DFT results

Calculations on tetragonal SZO (No. 140) with GGA-PBEsol yield a crystal density of 5.481 g/cm3, a mean nearest-neighbor separation of 2.187 Å, a lattice parameter along the a axis of 5.744 Å, a c of 8.332 Å and an average distance from the Zr site to its 6 nearest neighbors of 2.087 Å. Measurements on it find a density of 5.3 g/cm³ (tetragonal perovskite, 1173 K, theoretical density) and a = 5.85, c = 8.295 Å (tetragonal, high-temperature form, above 900 C). With r²SCAN, we obtain for BC8 tin a crystal density of 6.130 g/cm3, a mean nearest-neighbor separation of 2.835 Å, a lattice parameter along the a axis of 8.013 Å and an average distance from the Sn site to its 4 nearest neighbors of 2.869 Å. When Sn (white tin, I41/amd) is measured, the density is 7.28 g/cm³ (293 K). With r2SCAN+D3(BJ), we obtain for molybdenum diselenide (No. 11) a crystal density of 6.715 g/cm3, a mean nearest-neighbor separation of 2.534 Å, a lattice parameter along the a axis of 5.928 Å, a lattice constant b of 3.292 Å, a c of 12.91 Å and a conventional unit cell angle β of 94.25 deg. In the lab, MoSe2 (2H, P63/mmc) shows a density of 6.9 g/cm³. With GGA-PBEsol, we obtain for Cd2MgS3 (P3m1) a crystal density of 3.977 g/cm3, a mean nearest-neighbor separation of 2.484 Å, a lattice parameter along the a axis of 4.086 Å, a c of 9.974 Å and an average distance from the Mg site to its 4 nearest neighbors of 2.462 Å. With GGA-PBEsol, we obtain for TiSnO₄ (No. 65) a crystal density of 5.651 g/cm3, a mean nearest-neighbor separation of 1.980 Å, a lattice parameter along the a axis of 6.633 Å, a lattice constant b of 6.653 Å, a c of 3.071 Å and an average distance from the Sn site to its 6 nearest neighbors of 2.061 Å. With GGA-PBE, we obtain for GaSn (No. 194) a crystal density of 6.254 g/cm3, a mean nearest-neighbor separation of 2.948 Å, a lattice parameter along the a axis of 4.411 Å, a c of 5.938 Å and an average distance from the Ga site to its 8 nearest neighbors of 2.953 Å. With GGA-PBE, we obtain for PbAs₂O₆ (No. 162) a crystal density of 6.309 g/cm3, a mean nearest-neighbor separation of 1.952 Å, a lattice parameter along the a axis of 4.976 Å, a c of 5.561 Å and an average distance from the Pb site to its 6 nearest neighbors of 2.577 Å. Measurements on it find a density of 6.42 g/cm³ (288 K, specific gravity 15/15 C, crystalline salt) and a = 4.87, c = 5.49 Å (PbSb2O6 type). Calculations on CaMn2Pb2 (I4/mmm) (spins alternating (100) planes) with GGA-PBE yield a crystal density of 7.564 g/cm3 and a mean nearest-neighbor separation of 2.904 Å. Calculations on InGa7Sb8 (P3m1) with LDA yield a crystal density of 5.739 g/cm3, a mean nearest-neighbor separation of 2.638 Å, a lattice parameter along the a axis of 4.305 Å, a c of 28.43 Å and an average distance from the Sb site to its 4 nearest neighbors of 2.647 Å. With GGA-PBE, we obtain for InAl₅Sb₆ (No. 8) a crystal density of 4.351 g/cm3, a mean nearest-neighbor separation of 2.706 Å, a lattice parameter along the a axis of 23.06 Å, a lattice constant b of 4.441 Å, a c of 7.305 Å and a conventional unit cell angle β of 90.01 deg. Calculations on CoAuC₂ (No. 38) with GGA-PBE yield a crystal density of 8.473 g/cm3, a mean nearest-neighbor separation of 1.713 Å, a lattice parameter along the a axis of 2.540 Å, a lattice constant b of 6.234 Å, a c of 6.929 Å and an average distance from the Au site to the atoms in its nearest-neighbour shell of 2.153 Å. Calculations on hafnium germanate (No. 119) with GGA-PBEsol yield a crystal density of 7.042 g/cm3, a mean nearest-neighbor separation of 1.933 Å, a lattice parameter along the a axis of 3.826 Å, a c of 10.15 Å and an average distance from the Ge site to its 6 nearest neighbors of 1.932 Å.